Simulation summary

r2SCAN meta-GGA predicts that LiSc₃Ru₂ (P3̄m1, #164) has a heat of formation of -0.42 eV/atom. r2SCAN meta-GGA gives LuHfN₂ (I4₁/amd, #141) a heat of formation of -2.00 eV/atom.